Calculated properties

Cu2HgIn2SeS4 (Cm)
functional: LDA
remark: doubtful: it includes the strain energy of another functional's geometry
ΔH_mix relative to Cu2HgIn2S5 (Cm) and Cu2HgIn2Se5 (Cm): 4.950 meV/atom